Computed values

Mg on B's site next to Mg on B's site in BN (F-43m) (charge 0, spin 1, about C2v symmetry, nucleus: B with 4 N at 1.50 to 1.63 Å, 3.44 Å from the atom with the most spin, mean of 2 alike) was studied in r²SCAN on HSE06 geometries (remark: probably depends on the cell's size; in a test radical the isotropic part was over 25% off the all-electron value), where its isotropic hyperfine parameter a for ¹¹B equals -5.42 MHz and its ¹¹B anisotropic hyperfine constant b (A∥ = a + 2b) equals 0.34 MHz.